1. SnIn₂ZnO₆ [R3]: TASK me* 0.24 m_e
2. Ir₃Re [P6₃/mmc]: PBEsol c44 129.9 GPa, ν_VRH 0.302, polycrystalline longitudinal sound velocity 5.341 km s⁻¹, shear sound speed (polycrystalline) 2.844 km s⁻¹, elastic-constant Debye temperature TD 391.6 K
3. Ni₅Pt₂Ru₂ [C2/m], using the Fe₂Pt₂Ni₅ cell parameters: PBEsol mean nearest-neighbour distance 2.471 angstrom, avg. NN distance at the Ru site (12 neighbors) 2.547 angstrom
4. CaSiS₃ [Pm3̄m]: r²SCAN+D3(BJ)-ATM average volume per atom 19 Å³/atom
5. Ga₅Hf₃ [Pmmm]: SevenNet-l3i5 (machine-learned potential) bulk modulus K 106 GPa
6. GaNiSc₂O₆ [R3], using the Sc₂NiAlO₆ cell parameters: HSE06 magnetic moment 0.1 μB per atom
7. WMo2CrC4 [Pmm2], Pmm2 order with 22% unlike pairs: TM (remark: doubtful: it includes the strain energy of another functional's geometry) ΔE relative to the Pmm2 ordered structure (44% unlike pairs) 0.538 meV atom⁻¹
8. Al₈Co₂Ni₂W₃Ru [Fmmm]: PBEsol average volume per atom 13 Å³/atom